Calculations on AgGa3As2S2 (P-4m2) with PET-MAD-S 1.6 (machine-learned potential) yield a formation energy per atom of -0.51 eV per atom.
With DFT-r2SCAN, we obtain for Sc3NiCu2 (P4/mmm) a formation energy per atom of -0.36 eV per atom.